DFT results

With TPSS, we obtain for hexagonal perovskite barium nickelate a me* of 1.41 m_e. Calculations on the Li-Ir-Al compound Li5Ir6Al in Immm with DFT (r2SCAN) yield a volumetric mass density of 13.87 g/cm^3, an average nearest-neighbor distance of 2.470 Å, a unit cell dimension a of 4.098 Å, a b-axis length of 5.787 Å, a c lattice constant of 12.27 Å and an average Li-site bond length (first coordination sphere) of 2.624 Å. With DFT (r2SCAN), we obtain for Ga6AlN3As4 in Imm2 (remark: doubtful: the gap is so narrow that the bands may be crossed or inverted) a theoretical direct band gap of 0.020 eV. With DFT (PBEsol), we obtain for Co4AgTi5 in P4/mmm a volumetric mass density of 7.172 g/cm^3, an average nearest-neighbor distance of 2.568 Å, a unit cell dimension a of 2.908 Å, a c lattice constant of 15.96 Å and an average Ti-site bond length (first coordination sphere) of 2.541 Å.